DFT results

DFT-PBEsol predicts that ThVB4 (space group Cmmm, orthorhombic) has a K0 of 225 GPa.
SevenNet-0 (machine-learned potential) predicts that ZrTi2NbO8 (space group P-1, triclinic) has a V/N of 11.8 Å³ per atom.
DFT-PBEsol predicts that cubic SnTiO3 (remark: doubtful) has a CBM effective mass of 0.63 mₑ.
DFT-PBEsol predicts that Li4ZrO4 (space group Cmcm) has a V/N of 10.6 Å³ per atom.
r2SCAN0 gives MnSeO4 (manganese selenate) (space group Cmcm, orthorhombic) (nonmagnetic calculation) a theoretical bandgap energy of 0.00 eV.
rSCAN predicts that SnGeO2 (space group P4mm, tetragonal) has a theoretical direct gap Eg,dir of 2.201 eV.
SevenNet-0 (machine-learned potential) gives Nb2S5 (space group I4/mmm, tetragonal) an elastic constant C44 of 8.72 GPa, a VRH Poisson's ratio of 0.364, a longitudinal wave speed cL in a polycrystal of 6.304 km s⁻¹, a shear sound speed (polycrystalline) of 2.916 km s⁻¹ and a θD from elastic constants of 300.4 K.
MACE-MPA-0 (machine-learned potential) predicts that SmLaRh2Pt2 (space group Imm2) (remark: without LO-TO splitting) has a maximum zone-center phonon frequency (no LO-TO splitting) of 213 cm⁻¹.